Simulation summary

1. diamond-cubic germanium, Pt_Ge, at the measured lattice, charge -1, spin 1/2, about Cs symmetry, nucleus: Ge with 4 Ge at 2.44 to 2.46 Å, 3.87 Å from the atom with the most spin, mean of 2 alike: DD-PBE0 on HSE06 geometries (remark: sensitive to the k-mesh; rough, as it's sensitive to the k-mesh; the isotropic part lacks core polarization) isotropic ⁷³Ge hyperfine coupling a -12.1 MHz, axial ⁷³Ge hyperfine coupling b (A∥ = a + 2b) -1.02 MHz
2. wurtzite aluminum nitride (P6₃mc), C_N–Ge_Al center, charge +1, spin 1/2, about Cs symmetry, nucleus: Ge with 3 N at 1.88 to 1.89 Å and 1 C at 1.89 Å, part of the defect, 1.89 Å from the atom with the most spin: PBEsol on HSE06 geometries (remark: the isotropic part lacks core polarization) isotropic ⁷³Ge hyperfine coupling a 13.4 MHz, axial ⁷³Ge hyperfine coupling b (A∥ = a + 2b) 0.27 MHz
3. alpha-quartz germanium dioxide, Mg_Ge, charge +2, spin 2, about C1 symmetry, nucleus: Ge with 4 O at 1.74 to 1.80 Å, 1.8 Å from the atom with the most spin: DD-PBE0 on HSE06 geometries (remark: a lower, rearranged state exists; the ground state is unsure; the isotropic part lacks core polarization) isotropic ⁷³Ge hyperfine coupling a 6.15 MHz, axial ⁷³Ge hyperfine coupling b (A∥ = a + 2b) 0.07 MHz
4. zinc-blende SiGe (F-43m), Ni on Si's site, an ordered alloy, charge -1, spin 1/2, about Cs symmetry, nucleus: Ge with 1 Ni at 2.35 Å and 3 Si at 2.39 to 2.44 Å, 2.35 Å from the atom with the most spin, mean of 2 alike: HSE06 hybrid DFT (remark: not the lowest state that a search found; not HSE06's ground state; the isotropic part lacks core polarization) isotropic ⁷³Ge hyperfine coupling a -47.2 MHz, axial ⁷³Ge hyperfine coupling b (A∥ = a + 2b) -0.81 MHz